- ZrB2 [P6/mmm, hexagonal], vacancy-mediated migration of Y, on the Zr sublattice, in a pair with one Zr vacancy: r²SCAN (remark: this method missed its lab check; may not be converged with the cell's size) activation energy of diffusion at a fixed vacancy concentration 6.13 eV
- IrAl [Pm-3m, cubic], vacancy-mediated migration of Y, on the Ir sublattice, in a pair with one Ir vacancy: optB86b-vdW on r2SCAN geometries (remark: the same calculation in r2SCAN missed its lab check; may not be converged with the cell's size; an upper bound) activation energy of diffusion at a fixed vacancy concentration 3.46 eV